First-principles data

With r²SCAN+rVV10, we obtain for OsPTe in #14 a shear modulus of 116 GPa and a Young's modulus of 283 GPa.
With Boltzmann equation in PET-MAD, on a structure that the potential relaxed and DFT didn't, we obtain for BeAlON in R3m (temperature: 300, grain: 20) a mean lattice thermal conductivity in grains of 20 nm at 300 K by the Boltzmann equation in a learned potential of 6.55 W/(m K).